Calculated properties

At the RPBE on r²SCAN geometries level, Rh solute in trigonal V2N (divanadium nitride) (space group P-31m, no. 162) (element-rich limits at μ_i = μ_i(pure element) or where a vacancy formation energy reaches zero, other compounds neglected) (remark: not checked against measurements) shows an equilibrium E_a for interstitial diffusion from the ground-state site, V-rich of 4.12 eV and an equilibrium E_a for interstitial diffusion from the ground-state site, N-rich of 5.39 eV. At the optB86b-vdW on r²SCAN geometries level, Ir solute in hexagonal ZrB2 (zirconium boride) (space group P6/mmm, no. 191) (element-rich limits at μ_i = μ_i(pure element) or where a vacancy formation energy reaches zero, other compounds neglected) (remark: not checked against measurements; may not be converged with the cell's size; this route is in doubt) shows an equilibrium E_a for interstitial diffusion from the ground-state site, Zr-rich of 8.35 eV and an equilibrium E_a for interstitial diffusion from the ground-state site, B-rich of 9.08 eV. According to RPBE on r²SCAN geometries, dissolved Au in MoP (space group P-6m2) (rich limits set by the pure elements or spontaneous vacancies, ignoring other compounds) (remark: not checked against measurements) has an equilibrium E_a for interstitial diffusion from the ground-state site, Mo-rich of 6.04 eV and an equilibrium E_a for interstitial diffusion from the ground-state site, P-rich of 5.92 eV. According to r²SCAN, Sn solute in hexagonal TiB2 (titanium diboride) (space group P6/mmm, no. 191) (element-rich limits at μ_i = μ_i(pure element) or where a vacancy formation energy reaches zero, other compounds neglected) (remark: not checked against measurements; may not be converged with the cell's size; this route is in doubt) has an equilibrium E_a for interstitial diffusion from the ground-state site, Ti-rich of 10.34 eV and an equilibrium E_a for interstitial diffusion from the ground-state site, B-rich of 13.17 eV. At the PBEsol on r²SCAN geometries level, dissolved Hf in WN (space group Pm-3m) (rich limits set by the pure elements or spontaneous vacancies, ignoring other compounds) (remark: not checked against measurements; this route is in doubt) shows an equilibrium E_a for interstitial diffusion from the ground-state site, W-rich of 6.39 eV and an equilibrium E_a for interstitial diffusion from the ground-state site, N-rich of 6.75 eV. According to optB86b-vdW on r²SCAN geometries, Cr solute in orthorhombic RhSi (rhodium monosilicide) (space group Pnma, no. 62) (element-rich limits at μ_i = μ_i(pure element) or where a vacancy formation energy reaches zero, other compounds neglected) (remark: not checked against measurements) has an equilibrium E_a for interstitial diffusion from the ground-state site, Rh-rich of 2.79 eV and an equilibrium E_a for interstitial diffusion from the ground-state site, Si-rich of 4.14 eV. At the optB86b-vdW on r²SCAN geometries level, Li solute in trigonal Nb2N (niobium subnitride) (space group P-31m, no. 162) (element-rich limits at μ_i = μ_i(pure element) or where a vacancy formation energy reaches zero, other compounds neglected) (remark: not checked against measurements) shows an equilibrium E_a for interstitial diffusion from the ground-state site, Nb-rich of 3.67 eV and an equilibrium E_a for interstitial diffusion from the ground-state site, N-rich of 5.24 eV. At the optB86b-vdW on r²SCAN geometries level, Os solute in hexagonal Ti5Si3 (pentatitanium trisilicide) (space group P63/mcm, no. 193) (element-rich limits at μ_i = μ_i(pure element) or where a vacancy formation energy reaches zero, other compounds neglected) (remark: not checked against measurements; a lower, disordered structure isn't counted; this route is in doubt) shows an equilibrium E_a for interstitial diffusion from the ground-state site, Ti-rich of 2.04 eV and an equilibrium E_a for interstitial diffusion from the ground-state site, Si-rich of 2.71 eV. At the optB86b-vdW on r²SCAN geometries level, Pt solute in cubic NiSi2 (nickel disilicide) (space group Fm-3m, no. 225) (element-rich limits at μ_i = μ_i(pure element) or where a vacancy formation energy reaches zero, other compounds neglected) (remark: not checked against measurements) shows an equilibrium E_a for interstitial diffusion from the ground-state site, Ni-rich of 4.48 eV and an equilibrium E_a for interstitial diffusion from the ground-state site, Si-rich of 3.99 eV. According to optB86b-vdW on r²SCAN geometries, dissolved Mn in ZrC (space group Fm-3m) (rich limits set by the pure elements or spontaneous vacancies, ignoring other compounds) (remark: not checked against measurements) has an equilibrium E_a for interstitial diffusion from the ground-state site, Zr-rich of 3.59 eV and an equilibrium E_a for interstitial diffusion from the ground-state site, C-rich of 4.77 eV. At the r²SCAN level, Re solute in cubic TiC (titanium(IV) carbide) (space group Fm-3m, no. 225) (element-rich limits at μ_i = μ_i(pure element) or where a vacancy formation energy reaches zero, other compounds neglected) (remark: not checked against measurements) shows an equilibrium E_a for interstitial diffusion from the ground-state site, Ti-rich of 9.46 eV and an equilibrium E_a for interstitial diffusion from the ground-state site, C-rich of 10.26 eV. At the r²SCAN level, W solute in orthorhombic TiSi2 (titanium disilicide) (space group Cmcm, no. 63) (element-rich limits at μ_i = μ_i(pure element) or where a vacancy formation energy reaches zero, other compounds neglected) (remark: not checked against measurements) shows an equilibrium E_a for interstitial diffusion from the ground-state site, Ti-rich of 5.45 eV and an equilibrium E_a for interstitial diffusion from the ground-state site, Si-rich of 6.26 eV.